Calculated properties

Compound & Symmetry & System & Functional & B_0 [GPa] & lab value \\
\hline
In2GaAlS6 & R3 & - & SevenNet-l3i5 (machine-learned potential) & 81 & - \\
layered hexagonal AlN & P63/mmc & at 10 GPa & PBEsol & 255 & AlN (hexagonal, P63mc) at ambient pressure: bulk modulus 207.9 GPa \\
GeSSe & P3m1 & - & PBE+D3(BJ) & 39 & - \\
Mg4Te3Se & P-43m & - & PET-OMat-S+D3(BJ) (machine-learned potential) & 40 & - \\
Hf3TaC4 & P4/mmm & - & PET-MAD-S 1.6 (machine-learned potential) & 229 & - \\
SiGe & Imm2 & - & GFN1-xTB (tight binding) & 76 & - \\
rock-salt PbSe & - & - & AM05 & 51 & bulk modulus 54.1 GPa (298 K) \\
ZnFeCo4S8 & F-43m & - & PET-OMat-S (machine-learned potential) & 97 & - \\